Calculated properties

Crystal	Symmetry	System	Theory	Lowest Γ-point phonon frequency excluding acoustic modes (imaginary reported as negative) [cm-1]
Na2TaNbO6 (sodium tantalum niobium oxide)	R3	(0001) plane strained biaxially by +3%	SevenNet-0+D3(BJ) (machine-learned potential)	23.83
ordered CdS0.5Se0.5	P4/mmm	-	DFT (PBE)	31.97
YSc2N3	P-3m1	+1% uniaxial strain along [0001]	r2SCAN meta-GGA	144.8
TiN (titanium nitride)	-	under uniaxial strain of +3% in the [001] direction, other dimensions fixed	r2SCAN meta-GGA	433.3
Cu2GeO2	C2/c	-	DFT (PBE)	30.72
HfZr3N4	C2/m	-	PET-MAD-S 1.6 (machine-learned potential)	121.6
ScNbO4	Cmmm	on the lattice of GaNbO4	DFT (PBE)	-71.78
CdHgZnS3	P3m1	+1% biaxial strain in the (0001) plane	Stillinger-Weber (force field)	57.28
2H-WSe2	-	at 1.5 gigapascals	PBE+D3(BJ)	30.89
CoSe (cobalt selenide)	P63/mmc	-	PET-OMat-S (machine-learned potential)	84.64
ordered Sn0.25Si0.25Ge0.5	P3m1	-1.2% [11-20] uniaxial strain	r2SCAN meta-GGA	44.23
Ga2Al3N4As	R3m	-	MACE-MPA-0 (machine-learned potential)	38.33
ordered Hg0.5Zn0.5Te	P-4m2	-3% [001] uniaxial strain	Stillinger-Weber (force field)	63.04
SiCO4	C2	-	SevenNet-l3i5 (machine-learned potential)	-96.82
ScCdInO4	R3m	at 7.5 GPa	r2SCAN meta-GGA	51.35
TiSSe	-	sheet, +1% biaxial strain in its plane	GFN1-xTB (tight binding)	157.5